Simulation summary

crystal & symmetry & system & method & remark & result \\
\hline
rhombohedral Ti2Nb2MoC5 & R-3m & - & DFT-PBE & - & density of states within about 0.2 eV of the Fermi level 0.339 states/eV per atom \\
cubic K2WCl6 & Fm-3m & - & DFT-r2SCAN & - & density of states within about 0.2 eV of the Fermi level 1.150 states/eV per atom \\
L12 TaIr3 & Pm-3m & +2.25% (001) biaxial strain, out-of-plane dimension fixed & DFT-r2SCAN & - & density of states within about 0.2 eV of the Fermi level 0.337 states/eV per atom; mean Fermi velocity 6.260 10⁵ m/s; energy relative to the unstrained cell 35.48 meV/atom; mean in-plane stress, positive in tension 16.13 GPa \\
orthorhombic NbTaAl6 & Cmmm & - & DFT-PBEsol & - & density of states within about 0.2 eV of the Fermi level 0.150 states/eV per atom; shear modulus (Hill average) 110.4 GPa; Young's modulus (Hill average) 261.1 GPa; Poisson's ratio (Hill average) 0.182; longitudinal speed of sound in a polycrystal 7.004 km/s; transverse speed of sound in a polycrystal 4.367 km/s \\
HfTe2 & P-3m1 & -3% uniaxial strain along [1-100] & optB88-vdW & - & density of states within about 0.2 eV of the Fermi level 0.190 states/eV per atom; mean Fermi velocity 4.210 10⁵ m/s; energy relative to the unstrained cell 7.200 meV/atom; uniaxial stress, positive in tension -2.393 GPa \\
SnGeN2 & I-42d & at 3 GPa & DFT-PBE & - & density of states within about 0.2 eV of the Fermi level 0.019 states/eV per atom \\
Mo & Im-3m & started as bcc & DFT-PBEsol & - & density of states within about 0.2 eV of the Fermi level 0.624 states/eV per atom; mean Fermi velocity 7.882 10⁵ m/s \\
Ga2SeTe2 & - & nanosheet & DFT-PBE & - & density of states within about 0.2 eV of the Fermi level 0.409 states/eV per atom; mean in-plane Young's modulus of the sheet 47.57 N/m \\
Li2AgHF2 & P-3m1 & -3% biaxial strain in the (0001) plane & DFT-PBEsol & doubtful & density of states within about 0.2 eV of the Fermi level 0.087 states/eV per atom \\
tetragonal CsSc2P2 & I4/mmm & - & SCAN & - & density of states within about 0.2 eV of the Fermi level 0.604 states/eV per atom \\
monoclinic RuPdNi2Si2Ge2 & Pm & - & DFT-r2SCAN & - & density of states within about 0.2 eV of the Fermi level 0.259 states/eV per atom \\
tetragonal Zr2InN2 & I4/mmm & under an applied pressure of 2 GPa & DFT (LDA) & - & density of states within about 0.2 eV of the Fermi level 0.459 states/eV per atom \\